Formula; Space group; System; Theory; Result
diamond-cubic Si; -; interstitial Ag diffusion, q=+1; RPA+ on HSE06's orbitals; E_mig for diffusion in three dimensions 0.40 eV
LaV0.75Fe0.25O3; P21/c; random alloy; r2SCAN+U; ΔH_f -3.2 eV per atom
AuPd2Ca5; I4/mcm; (1 1 0) slab, terminated by a half-occupied layer of Ca4Pd2, with Pd beneath; r²SCAN; "out-of-plane displacement of outer calcium atoms (positive away from the slab centre) -0.26 angstrom; out-of-plane displacement of outer palladium atoms (positive away from the slab centre) -0.37 angstrom"
Sr2CuP2O8; C2/m; (2 0 -1) slab, Sr-terminated, with O beneath; r²SCAN; surface energy γ 0.6 J m-2